Formula & Symmetry & System & Method & Result \\
\hline
NiCoHf & Imma, No. 74 & 1 + 1 superlattice & PET-OMat-S (machine-learned potential) & Debye temperature (elastic) 344.4 K \\
NbHfSi$_2$C$_4$ & P3m1, No. 156 & 1 + 1 superlattice & TPSS & density of states N(E) averaged over approximately E$_F$ ± 0.4 eV 0.299 states/eV per atom \\